| Formula | Symmetry | Functional | Zero-frequency birefringence at the independent-particle level | Zero-frequency IPA refractive index n(0) | experiment |
|---|---|---|---|---|---|
| BaCdSbH | P-3m1, #164 | r2SCAN with independent particles and r2SCAN's gap, at long wavelengths | 0.381 | 3.25 | - |
| SbSI | P3m1, #156 | r2SCAN+rVV10 with independent particles and r2SCAN+rVV10's gap, at long wavelengths | 0.373 | 3.42 | SbSI (phase not stated): refractive index 3.2 (single crystal, middle principal value, typical value) |
| CaInBr3 | Cmcm, #63 | r2SCAN+rVV10 with independent particles and HSE06's gap, at long wavelengths | 0.015 | 2.03 | - |
| CsMoO2(AsO4) | Fddd | r2SCAN with independent particles and HSE06's gap, at long wavelengths | 0.085 | 1.86 | - |
| Cs2CdTiSe4 | Imm2, #44 | r2SCAN with independent particles and HSE06's gap, at long wavelengths | 0.103 | 2.11 | - |
| Zn2SbBF4 | P2_12_12_1, #19 | r2SCAN+rVV10 with independent particles and HSE06's gap, at long wavelengths | 0.181 | 2.04 | - |
| cubic BaSnO3 | Pm-3m | r2SCAN with independent particles and G0W0's gap, at long wavelengths | 0.000 | 1.97 | refractive index 2.07 (single crystal, at 800 nm, melt-grown, ellipsometry) |
| ZnTi3Nb2O12 | Cmmm | r2SCAN with independent particles and HSE06's gap, at long wavelengths | 0.216 | 2.39 | - |
| NaSbSe2 | C2/c, #15 | r2SCAN+rVV10 with independent particles and HSE06's gap, at long wavelengths | 0.406 | 3.21 | - |
| GaAl2AsS3 | Cm | r2SCAN+rVV10 with independent particles and HSE06's gap, at long wavelengths | 0.024 | 2.40 | - |
| SrGaGeH | P3m1, #156 | r2SCAN with independent particles and r2SCAN's gap, at long wavelengths | 0.634 | 3.68 | - |
| InI | Pm-3m, #221 | r2SCAN+rVV10 with independent particles and HSE06's gap, at long wavelengths | 0.000 | 2.83 | - |
| Ba2CaSeO6 | Fm-3m | r2SCAN with independent particles and G0W0's gap, at long wavelengths | 0.000 | 1.88 | - |
| Li3LaSbP | P2/m, #10 | r2SCAN with independent particles and G0W0's gap, at long wavelengths | 0.114 | 3.38 | - |
| SnClF | Pnma, #62 | r2SCAN with independent particles and HSE06's gap, at long wavelengths | 0.095 | 1.94 | - |
| SiClF2 | P2_1/c, #14 | r2SCAN+rVV10 with independent particles and HSE06's gap, at long wavelengths | 0.073 | 1.63 | - |